Calculated properties

Compound, Space group, Theory, Remark, Result
TbBi, Fm-3m, r²SCAN+rVV10, -, elastic constant (C11) 153 GPa; elastic constant (C12) 16.0 GPa; elastic constant (C44) 25.2 GPa
BaPb(BO3)2, R-3, r²SCAN, -, elastic constant (C15) -13.4 GPa
CuZn2F6, "P21/c, monoclinic", r²SCAN, -, elastic constant (C44) 17.8 GPa; elastic constant (C55) 22.4 GPa; elastic constant (C66) 28.9 GPa; elastic constant (C15) -18.8 GPa; elastic constant (C25) -5.9 GPa; elastic constant (C35) -1.9 GPa
Au5InBi, P4/mmm, r²SCAN, -, elastic constant (C11) 111 GPa; elastic constant (C12) 92.9 GPa; elastic constant (C13) 96.8 GPa; elastic constant (C33) 130 GPa; elastic constant (C44) 18.7 GPa; elastic constant (C66) 20.0 GPa
YCu3Si2, "C2/m, monoclinic", r²SCAN, -, elastic constant (C11) 196 GPa; elastic constant (C12) 82.7 GPa; elastic constant (C13) 107 GPa; elastic constant (C22) 205 GPa; elastic constant (C23) 78.1 GPa; elastic constant (C33) 182 GPa
FeCo2Ga3, "P4/mmm, tetragonal", r²SCAN, -, elastic constant (C11) 269 GPa; elastic constant (C12) 98.9 GPa; elastic constant (C13) 118 GPa; elastic constant (C33) 197 GPa; elastic constant (C44) 90.3 GPa; elastic constant (C66) 106 GPa
Pd5InGe, "P4/mmm, tetragonal", r²SCAN, -, elastic constant (C11) 212 GPa; elastic constant (C12) 137 GPa; elastic constant (C13) 131 GPa; elastic constant (C33) 217 GPa; elastic constant (C44) 65.1 GPa; elastic constant (C66) 75.9 GPa
MgHgSi2P4, I-4, r²SCAN, -, elastic constant (C11) 125 GPa; elastic constant (C12) 59.6 GPa; elastic constant (C13) 65.9 GPa; elastic constant (C33) 108 GPa; elastic constant (C44) 56.0 GPa; elastic constant (C66) 52.9 GPa
EuCu2Sn2, "C2/m, monoclinic", r²SCAN, -, elastic constant (C11) 118 GPa; elastic constant (C12) 33.2 GPa; elastic constant (C13) 48.3 GPa; elastic constant (C22) 123 GPa; elastic constant (C23) 54.2 GPa; elastic constant (C33) 117 GPa
MnNiSb4, "P2/m, monoclinic", r²SCAN, -, elastic constant (C11) 105 GPa; elastic constant (C12) 66.0 GPa; elastic constant (C13) 45.0 GPa; elastic constant (C22) 77.4 GPa; elastic constant (C23) 30.1 GPa; elastic constant (C33) 152 GPa
Mg4Cu2Ga3, "C2/m, monoclinic", r²SCAN, -, elastic constant (C44) 48.3 GPa; elastic constant (C55) 27.1 GPa; elastic constant (C66) 28.3 GPa; elastic constant (C15) -5.2 GPa; elastic constant (C25) -16.7 GPa; elastic constant (C35) 2.9 GPa
Ti2Sn, "P63/mmc, hexagonal", r²SCAN, -, elastic constant (C11) 224 GPa; elastic constant (C12) 103 GPa; elastic constant (C13) 44.6 GPa; elastic constant (C33) 262 GPa; elastic constant (C44) 56.5 GPa
Mg4NiPt3, "I4/mmm, tetragonal", r²SCAN, elastically unstable, elastic constant (C11) 219 GPa; elastic constant (C12) 39.2 GPa; elastic constant (C13) 103 GPa; elastic constant (C33) 187 GPa; elastic constant (C44) 80.4 GPa; elastic constant (C66) -38.5 GPa
Ni5(PO4)4, P-1, r²SCAN+U, -, elastic constant (C11) 152 GPa; elastic constant (C12) 59.5 GPa; elastic constant (C13) 44.9 GPa; elastic constant (C22) 182 GPa; elastic constant (C23) 52.3 GPa; elastic constant (C33) 147 GPa
Rh5Ir, "C2/m, monoclinic", r²SCAN, -, elastic constant (C46) 0.5 GPa
ScNiGa4, "Cmcm, orthorhombic", r²SCAN, -, elastic constant (C44) 48.3 GPa; elastic constant (C55) 65.4 GPa; elastic constant (C66) 47.2 GPa
Ba3ZnIn4, "Pmmn, orthorhombic", r²SCAN, -, elastic constant (C44) 3.8 GPa; elastic constant (C55) 24.1 GPa; elastic constant (C66) 14.6 GPa
La2RhAu, "Amm2, orthorhombic", r²SCAN, -, elastic constant (C44) 19.7 GPa; elastic constant (C55) 31.5 GPa; elastic constant (C66) 21.8 GPa
Cu5In2S7, "C2, monoclinic", r²SCAN, -, elastic constant (C11) 114 GPa; elastic constant (C12) 71.4 GPa; elastic constant (C13) 56.0 GPa; elastic constant (C22) 97.6 GPa; elastic constant (C23) 72.8 GPa; elastic constant (C33) 113 GPa
Mn2ScInO6, R3, r²SCAN+U, -, elastic constant (C15) -2.1 GPa
AuZn4, "I4/m, tetragonal", r²SCAN, -, elastic constant (C11) 140 GPa; elastic constant (C12) 95.7 GPa; elastic constant (C13) 95.7 GPa; elastic constant (C33) 138 GPa; elastic constant (C44) 20.6 GPa; elastic constant (C66) 24.4 GPa
Ca10Sn6F, I-42m, r²SCAN, -, elastic constant (C11) 79.5 GPa; elastic constant (C12) 20.0 GPa; elastic constant (C13) 25.8 GPa; elastic constant (C33) 49.2 GPa; elastic constant (C44) 24.4 GPa; elastic constant (C66) 36.1 GPa
Sn2SiS4, P21/c, r²SCAN+rVV10, -, elastic constant (C44) 8.9 GPa; elastic constant (C55) 20.3 GPa; elastic constant (C66) 8.9 GPa; elastic constant (C15) -1.7 GPa; elastic constant (C25) -1.7 GPa; elastic constant (C35) -4.9 GPa
Ba3Pd4As4, C2/m, r²SCAN, -, elastic constant (C11) 118 GPa; elastic constant (C12) 64.2 GPa; elastic constant (C13) 51.8 GPa; elastic constant (C22) 123 GPa; elastic constant (C23) 43.0 GPa; elastic constant (C33) 96.8 GPa